First-principles data

Compound  System  Method  Remark  Activation barrier (from the adsorbed state) [eV]  Transition-state energy (relative to the separated reactants) [eV]  Reverse barrier (from the adsorbed products) [eV]  Overall barrier (largest rise from any state to a later one, desorption included) [eV]
α-cristobalite SiO$_{2}$(101) at a hydroxyl coverage of 4.9 nm⁻² (one OH per silanol Si)  reaction O-AlMeCl* + H → O-AlCl(CH2)* + H2 (hydrogen abstraction by a radical; following O-H* + AlMe2Cl → O-AlMeCl* + CH4; the grafted Al is bonded to one O and one OH of the surface), A$_{cell}$ = 1.63 nm²  RPBE//r2SCAN+rVV10  not checked against measurements  0.16  0.20  0.36  0.20
hydrogen-terminated germanium (110) with one Ge-H bond per top-layer atom  etch step (*Ge)(*GeH)2Ge• + CHF3(g) → (*Ge)(*GeH)2GeF + CHF2(g) (the dangling bond taking F from CHF3), A$_{cell}$ = 1.36 nm²  r2SCAN+rVV10  this method missed its lab check on barriers; semilocal DFT tends to lower or remove radicals' barriers  1.38  1.20  0.78  1.38
β-Si$_{3}$N$_{4}$(0001) functionalized with 6.0 NH$_{2}$ and 6.0 NH per square nanometer  reaction N-H* + Ta(NtBu)(NMe2)3 → N-Ta(NtBu)(NMe2)2* + HNMe2 (first ligand exchange), A$_{cell}$ = 1.50 nm²  HSE06-D3(BJ)//r2SCAN+rVV10 with a ωB97M-V cluster correction  r2SCAN+rVV10 missed its lab check on barriers  0.78  -0.18  0.78  0.78